Task: estimate the r²SCAN+rVV10 result for the 197Au Mössbauer spectrum of C18H24Au2Cl2N8P2 (P-1).
Answer: Au quadrupole splitting -6.31 mm/s, EFG V_zz (Au) -59.5 ×10²¹ V/m² and EFG asymmetry (Au) 0.08

Task: estimate the r²SCAN result for tetragonal ZnBa3 (No. 123).
Answer: ρλ along the worst axis 126 ×10⁻¹⁶ Ω m²

Q: What does r²SCAN give for cubic SnCr4Se8 (No. 216)?
A: The Θ_CW is 285 K.

Q: What does r²SCAN + spin-orbit coupling give for electrons in Bi5Nb3O15 (Pnc2)?
A: The peak thermoelectric power factor per relaxation time at 300 K is 5.2 ×10¹⁰ W/(m K² s), the peak thermoelectric power factor per relaxation time at 600 K is 10 ×10¹⁰ W/(m K² s) and the peak thermoelectric power factor per relaxation time at 900 K is 15 ×10¹⁰ W/(m K² s).

Q: What does r²SCAN+rVV10 give for the 197Au Mössbauer spectrum of cubic Au3Nd3Sb4 (No. 220)?
A: The Au quadrupole splitting is -0.07 mm/s, the EFG V_zz (Au) is -0.62 ×10²¹ V/m² and the EFG asymmetry (Au) is 0.00.

Task: estimate the r²SCAN result for Y3PtGe3 (C2/m).
Answer: EFG V_zz (Pt) 20.8 ×10²¹ V/m² and EFG asymmetry (Pt) 0.46

Q: What does r²SCAN+rVV10 give for Sn5Te6 (R-3m)?
A: The lowest plasmon energy is 15.09 eV and the hyperbolic bandwidth is 0.00 eV.

Q: What does r²SCAN give for tetragonal AuRhCaSi2 (No. 119)?
A: The EFG V_zz (Au) is 3.33 ×10²¹ V/m², the EFG asymmetry (Au) is 0.00, the absolute value of eQV_zz/h at the gold nucleus is 44.1 MHz, the highest ν_NQR(Au) is 22.1 MHz, the EFG V_zz (Si) is -1.44 ×10²¹ V/m² and the EFG asymmetry (Si) is 0.38.

Q: What does HSE06 give for interstitial boron (B_i) in monoclinic Na3BP2 (No. 14) (remark: further charges may be stable)?
A: The (-3/-2) charge transition level above the VBM is 2.61 eV and the (-3/-2) charge transition level below the CBM is 0.00 eV.

Q: What does r²SCAN with HSE06 band edges give for a cobalt substitutional on aluminum (Co_Al) in monoclinic Al2Ge2O7 (No. 15) (in the growth limit that most favours this defect) (remark: further charges may be stable)?
A: The defect formation energy at mid-gap is 0.72 eV.

Q: What does r²SCAN0 give for ErAu (Pm-3m)?
A: The E_f is -0.94 eV atom⁻¹.

Q: What does r²SCAN with HSE06 band edges give for interstitial calcium (Ca_i) in rosiaite-type CaSb2O6 (in the growth limit that most favours this defect) (remark: further charges may be stable)?
A: The defect formation energy at mid-gap is 1.05 eV.

Q: What does r²SCAN give for the 197Au Mössbauer spectrum of tetragonal Ga4AuPd (No. 141)?
A: The Au quadrupole splitting is 0.19 mm/s, the EFG V_zz (Au) is 1.83 ×10²¹ V/m² and the EFG asymmetry (Au) is 0.00.

Task: estimate the HSE06 + spin-orbit coupling result for orthorhombic Cu2O3 (No. 43).
Answer: intrinsic electrical conductivity divided by the relaxation time at 900 K 0.0020 ×10¹⁸ per Ω m s

Q: What does r²SCAN+rVV10 and r²SCAN give for rhombohedral TiP2S6 (No. 146)?
A: The polaron mass for electrons is 3.6 m0 and the hole polaron effective mass is 1.9 m0.

Q: What does HSE06 give for n-type carriers in hexagonal Ta7Cu3O19 (No. 176)?
A: The Seebeck coefficient at 600 K and a carrier concentration of 1e+18 cm⁻³ is -644 μV K⁻¹, the Seebeck coefficient at 600 K and a carrier concentration of 1e+19 cm⁻³ is -446 μV K⁻¹, the Seebeck coefficient at 600 K and a carrier concentration of 1e+20 cm⁻³ is -251 μV K⁻¹ and the Seebeck coefficient at 600 K and a carrier concentration of 1e+21 cm⁻³ is -76 μV K⁻¹.

Task: estimate the r²SCAN result for B19 AuCd (Pmma).
Answer: EFG V_zz (Au) 1.56 ×10²¹ V/m², EFG asymmetry (Au) 0.88, absolute value of eQV_zz/h at the gold nucleus 20.7 MHz and highest ν_NQR(Au) 11.6 MHz

Task: estimate the r²SCAN result for the 193Ir Mössbauer spectrum of Ca2ScIrO6 (C2/m).
Answer: Ir quadrupole splitting 1.42 mm/s, EFG V_zz (Ir) 9.18 ×10²¹ V/m² and EFG asymmetry (Ir) 0.12

Task: estimate the r²SCAN result for the 193Ir Mössbauer spectrum of tetragonal AlIr2ScLa (No. 119).
Answer: Ir quadrupole splitting 4.47 mm/s, EFG V_zz (Ir) 25.1 ×10²¹ V/m² and EFG asymmetry (Ir) 0.99

Task: estimate the r²SCAN result for rhombohedral Ga7Au3La (No. 167).
Answer: absolute value of eQV_zz/h at the gold nucleus 117 MHz and highest ν_NQR(Au) 59.0 MHz

Q: What does r²SCAN give for the 197Au Mössbauer spectrum of tetragonal AuPtPdSc (No. 119)?
A: The Au quadrupole splitting is -2.49 mm/s, the EFG V_zz (Au) is -23.4 ×10²¹ V/m² and the EFG asymmetry (Au) is 0.00.

Task: estimate the r²SCAN result for tetragonal AgIrZr4 (No. 123).
Answer: EFG V_zz (Ir) -13.0 ×10²¹ V/m², EFG asymmetry (Ir) 0.00, absolute value of eQV_zz/h at the iridium nucleus 256 MHz and highest ν_NQR(Ir) 128 MHz

Task: estimate the r²SCAN+rVV10 shifted to the HSE06 gap result for CuHgPaTe3 (P21/m).
Answer: photon energy hν at the 10 per micron onset of direct absorption 1.46 eV

Task: estimate the r²SCAN with HSE06 band edges result for barium on the magnesium site (Ba_Mg) in 1:2 ordered perovskite Nb2MgBa3O9 (in the growth limit that most favours this defect).
Answer: defect formation energy at mid-gap 2.98 eV